Simulation summary

Calculations on substitutional Ge on the Sn site (GeSn) in rhombohedral Au2PtSn3 in R-3c, no. 167 (1 of 12 replaced) with PBEsol yield a density of states within about 0.4 eV of the Fermi level of 0.377 states/eV per atom.

Calculations on tetragonal Ag5Al3 in P-4m2, no. 115 with OFR2 yield a density of states within about 0.4 eV of the Fermi level of 0.272 states/eV per atom.